DFT (PBEsol) predicts that the band of the Si-O stretch of O bonded to Hf and Si (mixed with the Hf-O stretch of O bonded to Hf and Si; one mode per cell) at the reacting site after the step Hf-O-H* + AlMe3 → Hf-O-AlMe2* + CH4 (earlier: HfCl4 binds at O-H and loses Cl as HCl, then H2O replaces the grafted group's Cl with OH, releasing HCl (three times)) on α-cristobalite SiO2(101) with 4.9 single silanols per nm² (1.6 nm² cell) (remark: not checked against measurements; the product may have lower forms; rough, from few k-points) has an IR band intensity per simulation cell (sum over both field directions parallel to the surface) of 100 km/mol.